Simulation summary

With r2SCAN meta-GGA, we obtain for Cr2RuN [R3m] a formation energy of -0.3 eV/atom.
With r2SCAN meta-GGA, we obtain for Ba₂PdCu₃ [No. 69] an interband contribution to ε2 at 0.5 eV of 14, an interband contribution to ε2 at 0.75 eV of 16, an interband contribution to ε2 at 1 eV of 21, an interband contribution to ε2 at 1.25 eV of 20, an interband contribution to ε2 at 1.5 eV of 15 and an interband contribution to ε2 at 2 eV of 12.